DFT results

aqueous cleavage of the Ge-Si bond of GeH2-Si on an edge of a ten-atom cage cut from silicon and capped with H, as on a (100) face, with Si elsewhere (a cluster model of SiGe) by OH⁻, direct reaction in 1 M etchant without forming an adduct, 3 extra explicit solvent waters; ωB97M-V/SMD//B3LYP-D4 (remark: this method missed its lab check; no saddle was found, so a constrained structure stands in for it); electronic energy of the first transition state relative to the separated reactants (Ge-O forms, Ge-Si breaks and H transfer): 24.8 kJ/mol
reaction of the F⁻ anion with Ge(SiH3)(OH)F–SiH3 (model compound for SiGe) that cleaves the Ge–Si linkage in water, 3 extra explicit H2O, [etchant] = 1 M, associative pathway; ωB97M-V/SMD//B3LYP-D4 (remark: this method missed its lab check; no saddle was found, so a constrained structure stands in for it); electronic energy of the first saddle point (Ge–F bond formation) measured from the separated reactants: -34.7 kJ mol⁻¹
wet-etch step in which aqueous F⁻ breaks the Si-H bond on silicon (modeled as the cluster SiH(SiH3)(OH)-H), 3 extra explicit H2O, [etchant] = 1 M, associative pathway; ωB97M-V/SMD//B3LYP-D4 (remark: this method missed its lab check; no saddle was found, so a constrained structure stands in for it); electronic energy of the first saddle point (Si–F bond formation) measured from the separated reactants: -16.4 kJ mol⁻¹
aqueous-phase H3PO4 attack that cleaves the Hf–O bond of the Hf-silicate model cluster HfF3-OSi(OH)3, extra explicit waters: 3, etchant: 1 M, path: new group binds to the metal first; ωB97M-V/SMD//B3LYP-D4 (remark: this method missed its lab check; includes the metal's uptake of water; the metal may hold too few waters; forms with a further bridge, which can be much lower, were left out); electronic energy of the first saddle point (Hf–O bond formation) measured from the separated reactants: -122.7 kJ mol⁻¹